{"compound": "Cs₂KNp₃S₈", "space_group": "No. 160", "method": "r2SCAN+rVV10", "conduction-band effective mass [mₑ]": 4.10}
{"compound": "MgCo₄O₈", "space_group": "No. 12", "method": "r2SCAN+U", "principal EFG component Vzz at the Mg site [×10²¹ V/m²]": 0.27, "Mg-site field-gradient asymmetry parameter": 0.36, "unsigned quadrupole coupling constant (QCC) of Mg [MHz]": 1.28, "highest NQR transition frequency for Mg [MHz]": 0.375}
{"compound": "CsCaPuF₆", "space_group": "No. 74", "method": "r2SCAN+U", "V/N [Å³/atom]": 23.5}
{"compound": "TlAgPuCl5", "space_group": "C2/c", "method": "r2SCAN+rVV10", "saturation magnetization [T]": 0.25}
{"compound": "NaPmIn2I6", "space_group": "R3", "method": "r2SCAN+rVV10", "conduction-band effective mass [mₑ]": 2.40}
{"compound": "SrMg₃Zn", "space_group": "No. 11", "method": "r2SCAN", "⟨V_Bader⟩(Sr) [Å³]": 22.2, "⟨V_Bader⟩(Mg) [Å³]": 20.9, "⟨V_Bader⟩(Zn) [Å³]": 44.2}
{"compound": "Cs₂PbS₂", "space_group": "No. 14", "method": "r2SCAN+rVV10", "theoretical energy gap [eV]": 2.01}
{"compound": "BaCu₂Al₃", "space_group": "No. 63", "method": "r2SCAN", "remark": "metallic, and in good metals electrons carry most of the heat", "κel at 300 K from the Wiedemann–Franz relation [W m-1 K-1]": 35, "B/G ratio": 1.38, "compressional wave velocity [km s⁻¹]": 5.41, "transverse sound velocity [km s⁻¹]": 3.29, "mean acoustic wave velocity [km s⁻¹]": 3.63, "ΘD [K]": 405, "minimum lattice thermal conductivity [W m-1 K-1]": 0.93}